HSE06 run on monoclinic HfO2, Cu interstitial next to Ca at the Hf position, charge 0, spin 1/2, about C1 symmetry, nucleus: Hf with 7 O at 2.05 to 2.22 Å and 1 Cu at 2.58 Å, 2.58 Å from the atom with the most spin (remark: hardly checked against measurements for such a metal; the isotropic part lacks core polarization) finished: isotropic ¹⁷⁷Hf hyperfine coupling a = -5.14 MHz, axial ¹⁷⁷Hf hyperfine coupling b (A∥ = a + 2b) = -0.29 MHz
HSE06 run on hafnon (HfSiO4), Hf-site vacancy next to F at the O position, charge 0, spin 1/2, about C1 symmetry, nucleus: Hf with 8 O at 1.97 to 2.39 Å, 2.39 Å from the atom with the most spin (remark: this charge is never the stable one; the isotropic part lacks core polarization) finished: isotropic ¹⁷⁷Hf hyperfine coupling a = -10.8 MHz, axial ¹⁷⁷Hf hyperfine coupling b (A∥ = a + 2b) = -0.44 MHz
DD-PBE0 on HSE06 geometries run on HfZrO4 [Pc], F on O's site next to Si on Hf's site, polar orthorhombic phase, Hf and Zr in alternate (001) planes, charge 0, spin 1/2, on the O site with 2 Hf and 1 Zr at a mean 2.11 Å, about C1 symmetry, nucleus: Hf with 7 O at 2.03 to 2.26 Å, 3.39 Å from the atom with the most spin (remark: this charge is never the stable one; the isotropic part lacks core polarization) finished: isotropic ¹⁷⁷Hf hyperfine coupling a = 16.2 MHz, axial ¹⁷⁷Hf hyperfine coupling b (A∥ = a + 2b) = 1.07 MHz